With r2SCAN, we obtain for an O atom (bonded to 1 In and 3 Ga; 3.21 Å from the defect) at an O vacancy holding one H (charge +1; as H on metal; the missing O was bonded to 2 Ga and 1 Zn; nearest metals Ga at 1.8 Å, Zn at 2.0 Å, Ga at 2.8 Å, Zn at 3.2 Å and In at 3.3 Å) in InGaZnO<sub>4</sub> (amorphous) (remark: not checked against measurements; a learned potential made the glass; without the cell's charged background, about 0.2 eV higher per unit of positive charge; with the core hole its sign may differ) an initial-state O 1s core-level shift (CLS) from the mean O binding energy in the defect-free film of 0.05 eV and an initial-state chemical shift of the O 1s XPS binding energy from the same atom's defect-free value of -0.29 eV.